Computed values

ScBi2Te4 (R-3m) by rVV10 -> ΔEf -0.45 eV/atom